r²SCAN gives TaIrSn [#216] a magnetic moment per atom of 0.00 μB/atom. r²SCAN+rVV10 predicts that AgHf2Se4 [#194] has a magnetic moment per atom of 0.00 μB/atom. r²SCAN gives CoZn2In [#113] a magnetic moment per atom of 0.25 μB/atom. r²SCAN gives NaZnAl2N3 [Pbca] a magnetic moment per atom of 0.00 μB/atom. r²SCAN predicts that Mg3NbO5 [#150] has a magnetic moment per atom of 0.00 μB/atom. r²SCAN+rVV10 predicts that LaInSe3 [Pnma] has a magnetic moment per atom of 0.00 μB/atom. r²SCAN+U+rVV10 gives FeWO4Cl [#129] a magnetic moment per atom of 0.00 μB/atom. r²SCAN+rVV10 gives HgZnSe2 [#160] a magnetic moment per atom of 0.00 μB/atom. r²SCAN predicts that HgAs2S4 [C2] has a magnetic moment per atom of 0.00 μB/atom. r²SCAN predicts that CuNiF8 [C2/m] (remark: the magnetic order is undecided) has a magnetic moment per atom of 0.10 μB/atom. r²SCAN+U predicts that ZnCo2HfO6 [C2] has a magnetic moment per atom of 0.00 μB/atom. r²SCAN+rVV10 predicts that La2SnO4 [#15] has a magnetic moment per atom of 0.00 μB/atom. r²SCAN gives Zr3C [#164] a magnetic moment per atom of 0.00 μB/atom. r²SCAN gives MgGa2SiAs4 [I-42m] a magnetic moment per atom of 0.00 μB/atom. HSEsol gives Cs2TaNBr4 [P4mm] a magnetic moment per atom of 0.00 μB/atom. r²SCAN+U gives orthorhombic La2CoO4 [Cmce] a magnetic moment per atom of 0.00 μB/atom.